| Crystal | Method | Eckart tunnelling factor κ at 100 °C for the highest TS | Eckart tunnelling factor κ at 200 °C for the highest TS | Eckart tunnelling factor κ at 300 °C for the highest TS | Eckart tunnelling factor κ at 400 °C for the highest TS |
|---|---|---|---|---|---|
| gas-phase protolysis SiH3N(CH3)2 + CH3OH → SiH2(N(CH3)2)(OCH3) + H2 | ωB97M-V//ωB97X-D3(BJ) | 2.8 | 1.8 | 1.5 | 1.3 |